{"compound": "AlIn₂P₂As", "space_group": "P3m1", "method": "PET-OMat-S (machine-learned potential)", "elastic stiffness constant C44 [GPa]": 29.23, "Poisson's ratio (Hill)": 0.270, "empirical-model Hv [GPa]": 5.029, "longitudinal acoustic velocity (polycrystalline average) [km/s]": 4.969, "shear sound speed (polycrystalline) [km/s]": 2.788, "θ_D from the mean sound velocity [K]": 314.2}
{"compound": "intermetallic HfTi₂Zn", "space_group": "P4/mmm", "method": "PET-MAD-S 1.6 (machine-learned potential)", "remark": "without LO-TO splitting", "highest phonon wavenumber at q = 0 (without LO–TO splitting) [cm^-1]": 241}
{"compound": "BaAg2GaGe", "space_group": "I-4m2", "method": "GGA-PBEsol", "remark": "without LO-TO splitting", "highest phonon wavenumber at q = 0 (without LO–TO splitting) [cm^-1]": 166}
{"compound": "SrO2", "space_group": "Pa-3", "method": "HSE", "calculated lowest direct bandgap [eV]": 5.048}
{"compound": "potassium cadmium tin sulfide (K₂CdSnS₄)", "space_group": "C2", "system": "+1.6% [010] uniaxial strain", "method": "GGA-PBEsol", "E_strained − E_unstrained [meV atom⁻¹]": 0.180, "uniaxial stress (tension positive) [GPa]": 0.130}
{"compound": "yttrium indium gallium nitride (Y₂In₃Ga₃N₈)", "space_group": "P3m1", "method": "DFT-LDA", "average electron effective mass [m₀]": 0.13}
{"compound": "intermetallic CoAuBi₃", "space_group": "P2₁/m", "system": "+2% biaxial strain parallel to (001), zero out-of-plane strain", "method": "HISS+SOC", "density of states within about 0.2 eV of the Fermi energy [states/eV per atom]": 0.310}
{"compound": "silver nickel vanadium sulfide (AgNi₂VS₄)", "space_group": "P-42m", "method": "HSE", "largest local magnetic moment (spin contribution) [μ_B]": 0.963}
{"compound": "InAlPBi", "space_group": "P-4m2", "method": "SG4", "G_VRH [GPa]": 20.54, "polycrystalline Young's modulus (Hill) [GPa]": 54.67, "elastic stiffness constant C11 [GPa]": 82.78, "elastic stiffness constant C12 [GPa]": 36.42, "elastic stiffness constant C13 [GPa]": 43.09, "elastic stiffness constant C33 [GPa]": 74.57}
{"compound": "ZrSiO₄", "space_group": "P4/nbm", "method": "SCAN", "calculated E_g [eV]": 3.8, "measured": "ZrSiO4 (body-centred tetragonal, I41/amd): band gap = 6.5 eV (approximate)"}
{"compound": "magnesium zinc molybdenum nitride (MgZnMo₂N₄)", "space_group": "P-3m1", "method": "r²SCAN", "average electron effective mass [m₀]": 0.71}
{"compound": "YFeSi", "space_group": "P4/nmm", "method": "r²SCAN", "remark": "without LO-TO splitting", "highest phonon wavenumber at q = 0 (without LO–TO splitting) [cm^-1]": 386}
{"compound": "YNi2", "space_group": "Fd-3m", "system": "on the lattice of CmNi2", "method": "r²SCAN", "calculated E_g [eV]": 0.0}
{"compound": "intermetallic W₅Fe", "space_group": "P4/mmm", "method": "r²SCAN", "E_f [eV per atom]": 0.1}
{"compound": "ZrNbCr4", "space_group": "F-43m", "method": "HSE", "remark": "without LO-TO splitting", "highest phonon wavenumber at q = 0 (without LO–TO splitting) [cm^-1]": 383}
{"compound": "Ba4SrO5", "space_group": "I4/m", "method": "r²SCAN+D4", "static dielectric constant ε_0": 49}
{"compound": "rubidium gold iodide (Rb₂AuI)", "space_group": "Fm-3m", "method": "LDA (VWN)", "average electron effective mass [m₀]": 0.46}
{"compound": "intermetallic BaLa₂Hg₃", "space_group": "P4/mmm", "method": "HSE", "calculated E_g [eV]": 0.0}
{"compound": "titanium tin oxide (TiSn₃O₈)", "space_group": "Immm", "method": "r²SCAN+D3(BJ)", "excess enthalpy over a mechanical mixture of P42/mnm SnO₂ and P42/mnm TiO₂ [meV atom⁻¹]": 24.72}
{"compound": "B2 VRu", "space_group": "Pm-3m", "method": "LDA+SOC", "density of states within about 0.2 eV of the Fermi energy [states/eV per atom]": 1.662}
{"compound": "calcium gold fluoride (CaAuF₅)", "space_group": "P-1", "system": "(001) plane strained biaxially by -0.5%", "method": "r²SCAN", "calculated lowest direct bandgap [eV]": 3.057}
{"compound": "tin lead silicide (Sn₃Pb₃Si₂)", "space_group": "P3m1", "system": "(0001) plane strained biaxially by +1%", "method": "HSE", "density of states within about 0.2 eV of the Fermi energy [states/eV per atom]": 0.130, "E_strained − E_unstrained [meV atom⁻¹]": 1.944, "average in-plane normal stress (+ tensile, − compressive) [GPa]": 0.930}
{"compound": "AgCu7", "space_group": "P4/mmm", "method": "rVV10+SOC", "density of states within about 0.2 eV of the Fermi energy [states/eV per atom]": 0.297}
{"compound": "barium ruthenium zinc oxide (Ba₂RuZnO₆)", "space_group": "Fm-3m", "system": "-1% [111] uniaxial strain", "method": "GGA-PBEsol", "remark": "not the ground state; without LO-TO splitting", "highest phonon wavenumber at q = 0 (without LO–TO splitting) [cm^-1]": 721}